Calculated properties

crystal & symmetry & system & method & remark & result \\
\hline
Ga2GeBi & I-42d & (110) surface, 10.6 Å film & GGA-PBEsol & - & D(E) averaged from about 0.2 eV below to about 0.2 eV above E$_F$ 0.379 states/eV per atom \\
TiTa3Co7Cu & P3m1 & Ir substituting for Co (next to 6 Co), 1 in 21 & N12 & - & D(E) averaged from about 0.4 eV below to about 0.4 eV above E$_F$ 1.541 states/eV per atom; spin polarization near E$_F$ -6.52 %; net spin magnetization integrated over the cell 4.295 μ_B; maximum local spin moment 0.474 μ_B \\
Ce$_4$Cu$_4$O$_4$TeS$_3$ & #107 & - & GGA-PBEsol & - & mass density 7.046 g cm⁻³; average nearest-neighbor distance ⟨d$_{NN}$⟩ 2.361 angstrom; a-axis lattice constant 5.526 angstrom; cell length c 17.02 angstrom; average bond length from Te to its 4 closest atoms 2.599 angstrom; average bond length from S to its 4 closest atoms 2.387 angstrom \\
Sr$_2$AgAl & #11 & (100)-oriented surface, film thickness 11.9 Å & r²SCAN & - & electron work function 2.8 eV \\
Sc$_3$Zr & #12 & Sc-site Lu (site 1 of 3), 1/24 substitution & HSE & - & substitution energy E$_{sub}$ 0.1 eV \\
ZrGe$_3$ & #63 & (001)-oriented surface, film thickness 9.6 Å & PBEsol+D3(BJ) & - & surface energy γ 1.8 J/m² \\
arsenopyrite-type IrN$_2$ & - & (010)-oriented surface, film thickness 9.8 Å & r²SCAN & - & surface energy γ 2.5 J/m² \\
Nb3Cu2 & I4/mmm & V substituting for Nb (next to 2 Cu and 12 Nb), 1 in 15 & GGA-PBEsol & - & D(E) averaged from about 0.4 eV below to about 0.4 eV above E$_F$ 0.631 states/eV per atom \\
Mg$_4$PdBi & #15 & - & GGA-PBEsol & - & lowest zone-centre optic mode frequency (negative when imaginary) 32.29 cm⁻¹ \\
laurionite-type HPbOI & - & (010)-oriented surface, film thickness 10.4 Å & HSE & - & computed band gap E$_g$ 3.7 eV \\
ZrMoCN & P3 & Nb substituting for Zr (3-fold site), 1 in 9 & HSE12s & - & D(E) averaged from about 0.4 eV below to about 0.4 eV above E$_F$ 0.335 states/eV per atom \\
Mo4Pd3Pt5 & C2 & - & AM05 & doubtful: it includes the strain energy of another functional's geometry & enthalpy of mixing ΔH$_{mix}$ from the Immm end members MoPt$_2$ and MoPd$_2$ -16.50 meV/atom \\
Ni3AgAl4 & P4/mmm & - & PBEsol+DMFT & - & computed band gap E$_g$ 0.0 eV \\
Mg$_2$NiAl$_3$ & #194 & neutral Ni vacancy, 36-atom supercell, referenced to the pure elements & BEEF-vdW & doubtful: it includes the strain energy of another functional's geometry & E$_f$ 2.4 eV \\
VMoIr$_{10}$ & #44 & - & GGA-PBEsol & - & D(E) averaged from about 0.4 eV below to about 0.4 eV above E$_F$ 0.834 states/eV per atom; enthalpy of mixing ΔH$_{mix}$ from the P$\bar{6}$2m end members MoIr$_5$ and VIr$_5$ 0.066 meV/atom \\
Na$_2$AgAsS$_4$ & #82 & neutral S-on-Ag antisite defect, calculated in a cell of 32 atoms & r²SCAN & - & net spin magnetization integrated over the cell 0.998 μ_B; maximum local spin moment 0.168 μ_B \\